[PBEsol] 4H-ZnSe(101̄0) surface, 6.9 Å slab: ionisation energy = 5.62 eV [measured: ZnSe (F-43m): ionisation energy = 6.82 eV (vacuum-cleaved surface)]
[LDA] BN in No. 187, 2D slab, number of layers: 2 (remark: doubtful): ionisation energy = 6.22 eV